Computed values

Task: estimate the HSEsol result for W2Mn4GeSi (space group P4/mmm, tetragonal).
Answer: DOS near E_F (about ±0.4 eV) 0.181 states/eV per atom

Q: What does r2SCAN meta-GGA give for RuCoAl (space group F-43m, cubic)?
A: The DOS near E_F (about ±0.4 eV) is 0.613 states/eV per atom, the spin polarisation near the Fermi level is -38.13 % and the maximum site-projected spin moment is 2.057 Bohr magnetons.